Simulation summary

With one-shot HSE06 on r2SCAN+rVV10 orbitals and geometries, we obtain for a free-standing (001) slab of tetragonal (P42/nmc) Hf0.5Zr0.5O2 with 6 cation layers (orientation given in the axes of a 3.6 × 3.6 × 5.2 Å cell, Hf planes alternating with Zr planes, 2 NH3 per surface, in-plane cell area 26 Å²) (remark: not checked against measurements; it may have no barrier to the lower form; sensitive to the arrangement of H; only metastable; the k-mesh can miss a band edge) an ionisation energy (mean of both faces) of 5.14 eV.